{"compound": "Nb3Ta3Hf2C8", "space_group": "C2/m", "method": "HSE06", "density of states within about 0.4 eV of the Fermi level [states/eV per atom]": 0.259}
{"compound": "BaNa4As2", "space_group": "R-3m", "system": "point defect Vac_Na (q = 0) (11-fold site), simulation box of 28 atoms", "method": "r2SCAN", "mean outward shift of the defect site's first shell of neighbours [Å]": -0.151, "largest shift of a host atom [Å]": 0.865}